Computed values

When the 2p core orbital of silicon in chalcopyrite cadmium silicon arsenide (I4̄2d, tetragonal) (reference: silicon, in space group 227) is calculated with r²SCAN, the EB measured from E_VBM is 99.91 eV, the binding energy shift ΔEB is 1.12 eV, the core-level shift excluding final-state screening is 1.19 eV and the screening contribution to ΔEB is -0.06 eV.
We ran r2SCAN+U on hexagonal Ba₃Fe₂RhO₉ (P6₃mc, hexagonal) (remark: may be too low, without LO-TO splitting) and found that its high-frequency edge of the phonon DOS is 726 cm⁻¹.
When tetragonal ordered Sr₀.₅Ca₀.₅CrO₄ (I4̄m2, tetragonal) is calculated with r²SCAN, the average on-site force constant of Sr is 145 N/m, the average on-site force constant of Ca is 86 N/m, the average on-site force constant of Cr is 1018 N/m and the average on-site force constant of O is 267 N/m.
When Na4Fe2(PO4)3 (R-3c) is calculated with r2SCAN+U (remark: In frozen waves, with the same functional and other k-points, the mode nearest to the one at 229i cm⁻¹ lies at 185i, so that frequency is doubtful; In frozen waves, with the same functional and other k-points, the mode nearest to the one at 41 cm⁻¹ lies at 70, so that frequency is doubtful; In frozen waves, with the same functional and other k-points, the mode nearest to the one at 1155 cm⁻¹ lies at 1067, so that frequency is doubtful), the bulk modulus (K) is 97 GPa.
We ran HSE on CaSn3Te4 (Cmmm) and found that its electronic dielectric constant is 22.8, its n is 4.78, its Δn is 0.259, its below-bandgap Fresnel reflectance is 0.428 and its electronic polarizability is 53.9 Å³ per formula unit.
We ran r2SCAN+U and HSE06 on orthorhombic Mg₁₄ZnFeO₁₆ (Pmmm, orthorhombic) and found that its position of the strongest infrared absorption band is 385 cm⁻¹, its absolute infrared intensity of the most intense band is 5072 km/mol, its total IR intensity is 19315 km/mol and its max. polar LO freq. is 706 cm⁻¹.
When rhombohedral BaSr₇MnTi₇O₂₄ (R3m, rhombohedral) (at 300 kelvin) is calculated with r2SCAN+U, the κL along a is 5.0 W/m·K, the κph ∥ b is 5.0 W/m·K and the LTC along the c-axis is 5.2 W/m·K.
When monoclinic IrSbSe₄ (C2/m, monoclinic) is calculated with r2SCAN+rVV10, the F_vib(50 K) is 29 meV atom⁻¹, the F_vib(100 K) is 25 meV atom⁻¹, the F_vib(200 K) is 6 meV atom⁻¹, the F_vib(298 K) is -24 meV atom⁻¹, the F_vib(600 K) is -161 meV atom⁻¹ and the F_vib(1000 K) is -401 meV atom⁻¹.
We ran r²SCAN on LiMoS2 (P-1) and found that its position of the strongest infrared absorption band is 326 cm⁻¹, its absolute infrared intensity of the most intense band is 351 km/mol, its total IR intensity is 1110 km/mol and its max. polar LO freq. is 445 cm⁻¹.
We ran r2SCAN+rVV10 on cubic Pr₃Au₃Sb₄ (I4̄3d, cubic) (at 600 kelvin) and found that its third- to second-order force ratio F3/F2 in percent at classical thermal displacements is 27, its four-phonon share of heat-carrying phonon scattering in per cent is 8 and its tunnelling contribution as a percentage of thermal conductivity is 17.
We ran r²SCAN on hexagonal potassium nonahydridorhenate(VII) (P6̄2m, hexagonal) and found that its powder SHG coefficient is 0.04 pm/V, its max. d_SHG (all polarizations parallel) is 0.06 pm/V and its Miller's rule coefficient Δ is 0.009 pm/V.
We ran HSE06+SOC on valence-band holes in layered perovskite K₂MgF₄ (remark: The holes are so heavy that they may hop rather than move in bands, which the calculation assumes) and found that its maximum power factor divided by relaxation time at room temperature is 7.9 ×10¹⁰ W/(m K² s), its maximum power factor divided by relaxation time at 600 K is 12 ×10¹⁰ W/(m K² s) and its maximum power factor divided by relaxation time at 900 K is 15 ×10¹⁰ W/(m K² s).